DFT results

RuNO<sub>2</sub>F<sub>6</sub> (space group #65), under 6 GPa
functional: r2SCAN+D3(BJ)
magnetic moment: 0.30 μ_B/atom

ScAsS<sub>4</sub> (space group #2)
functional: rVV10
m<sub>e</sub>*: 0.83 m_0